Calculated properties

potassium tetrathiovanadate [Pnma] (temp. 300 K) was studied in r2SCAN+rVV10, where its κL along a in a single 100 nm grain equals 0.47 W/(m·K), its lattice contribution to the thermal conductivity along b within one grain of size 100 nm equals 0.49 W/(m·K) and its intragranular κ_lat along the c axis (grain size 100 nm) equals 0.38 W/(m·K).

Within r2SCAN, Ni2GaSe2S [Cc] (at 300 K) is found to have a κL along a in a single 100 nm grain of 3.4 W/(m·K), a lattice contribution to the thermal conductivity along b within one grain of size 100 nm of 2.7 W/(m·K) and an intragranular κ_lat along the c axis (grain size 100 nm) of 3.1 W/(m·K).

ordered Sr1.5Ca0.5CuO3 [Cm] (temp. 600 K) was studied in r2SCAN, where its κL along a in a single 100 nm grain equals 2.3 W/(m·K), its lattice contribution to the thermal conductivity along b within one grain of size 100 nm equals 2.9 W/(m·K) and its intragranular κ_lat along the c axis (grain size 100 nm) equals 2.0 W/(m·K).

Within r2SCAN+U, NiSeO3 [Pnma] (at 300 K) is found to have a κL along a in a single 100 nm grain of 4.7 W/(m·K), a lattice contribution to the thermal conductivity along b within one grain of size 100 nm of 5.3 W/(m·K) and an intragranular κ_lat along the c axis (grain size 100 nm) of 5.4 W/(m·K).

Within r2SCAN, La3ONS2 [C2/m] (temp. 300 K) is found to have a κL along a in a single 100 nm grain of 2.9 W/(m·K), a lattice contribution to the thermal conductivity along b within one grain of size 100 nm of 4.8 W/(m·K) and an intragranular κ_lat along the c axis (grain size 100 nm) of 1.9 W/(m·K).

ordered Ba0.5Ca0.5MgGe [P-3m1] (temp. 300 K) was studied in r2SCAN (remark: metallic, and in good metals electrons carry most of the heat; the lattice part leaves out scattering by electrons, so may be too high), where its κL along a in a single 100 nm grain equals 1.1 W/(m·K), its lattice contribution to the thermal conductivity along b within one grain of size 100 nm equals 1.1 W/(m·K) and its intragranular κ_lat along the c axis (grain size 100 nm) equals 0.59 W/(m·K).

Within r2SCAN+rVV10, Cu3TaTe3Se [R3m] (temp. 300 K) is found to have a κL along a in a single 100 nm grain of 2.5 W/(m·K), a lattice contribution to the thermal conductivity along b within one grain of size 100 nm of 2.5 W/(m·K) and an intragranular κ_lat along the c axis (grain size 100 nm) of 2.5 W/(m·K).

Within r2SCAN, Hg3BeS4 [I-42m] (temp. 300 K) is found to have a κL along a in a single 100 nm grain of 0.56 W/(m·K), a lattice contribution to the thermal conductivity along b within one grain of size 100 nm of 0.56 W/(m·K) and an intragranular κ_lat along the c axis (grain size 100 nm) of 0.44 W/(m·K).

Within r2SCAN, gadolinium pyrosilicate [P21/c] (temp. 300 K) is found to have a κL along a in a single 100 nm grain of 2.1 W/(m·K), a lattice contribution to the thermal conductivity along b within one grain of size 100 nm of 2.4 W/(m·K) and an intragranular κ_lat along the c axis (grain size 100 nm) of 2.2 W/(m·K).

Within r2SCAN+U, schafarzikite-type MnSb2O4 (temp. 600 K) is found to have a κL along a in a single 100 nm grain of 1.2 W/(m·K), a lattice contribution to the thermal conductivity along b within one grain of size 100 nm of 1.2 W/(m·K) and an intragranular κ_lat along the c axis (grain size 100 nm) of 1.6 W/(m·K).

TbSF [P4/nmm] (temp. 300 K) was studied in r2SCAN, where its κL along a in a single 100 nm grain equals 4.1 W/(m·K), its lattice contribution to the thermal conductivity along b within one grain of size 100 nm equals 4.1 W/(m·K) and its intragranular κ_lat along the c axis (grain size 100 nm) equals 3.1 W/(m·K).

Within r2SCAN, YScO2Se [P21/m] (temp. 600 K) is found to have a κL along a in a single 100 nm grain of 1.9 W/(m·K), a lattice contribution to the thermal conductivity along b within one grain of size 100 nm of 4.3 W/(m·K) and an intragranular κ_lat along the c axis (grain size 100 nm) of 2.8 W/(m·K).